Crystal, Case, Functional, Remark, "Eb (positive = bound) vs. 2 isolated interstitial H atoms 4.1 Å into a-SiO2, EF at midgap of a-InGaZnO4 [eV]"
O vacancy with 2 added H atoms near the amorphous SiO2/amorphous InGaZnO4 interface, 5.6 Å into the amorphous SiO2 from interface 2, r²SCAN, "one site in one model; the passivant doesn't stay bonded at the defect; binding against interstitial H probably comes from the glass's unlike sites, not an attraction; includes a wider rearrangement of the stack; an unsure charge correction; its depth differs with its charge; not checked against measurements", 1.82